First-principles data

Formula; Case; Method; Remark; Result
α-cristobalite SiO2(101) slab terminated by 4.9 single Si–OH groups per nm² of surface; "etch step (*O)2(*S)SiF + HF(g) + NH3(g) → (*O)2SiF2 + *SH + NH3(g) (HF breaking the Si-S back bond, with NH3 as the proton's relay; S in place of one of the site's O neighbours), cell area 1.63 nm²"; r²SCAN+rVV10; "not checked against measurements; a proton is already shared or passed in the adsorbed state"; pre-reaction coadsorption energy of the two molecules (negative values indicate binding) -1.78 eV
Ge(111) with a monolayer of H (one on each outermost Ge atom); etch step (*Ge)GeCl3 + HF(g) + H2O(g) → *GeH + GeCl3F(g) + H2O(g) (HF breaking the last Ge-Ge back bond, with H2O as the proton's relay), cell area 1.25 nm²; r²SCAN+rVV10; not checked against measurements; "pre-reaction coadsorption energy of the two molecules (negative values indicate binding) -0.91 eV; ΣE(isolated products) − ΣE(isolated reactants) 0.48 eV; ΔE_rxn from isolated reactants to adsorbed products (before desorption) -0.02 eV; energy required to desorb both gaseous products 0.50 eV"
NH2/NH-terminated a-Si3N4 (4.3 NH2 nm⁻², 4.3 NH nm⁻²); etch step (*N)3Si(NH2) + HF(g) + H2O(g) → (*N)2SiF(NH2) + *NH + H2O(g) (HF breaking the Si-N back bond, with H2O as the proton's relay), Si center with Si-N distances of 1.72, 1.75, 1.77 and 1.77 Å before reaction, 1.77 Å bond cleaved, 1.16 nm² simulation cell; r²SCAN+rVV10; "not checked against measurements; a proton is already shared or passed in the adsorbed state; one patch of a glass that a learned potential made; one site of one small amorphous model; the surface is metastable, as it has a lower form"; pre-reaction coadsorption energy of the two molecules (negative values indicate binding) -1.65 eV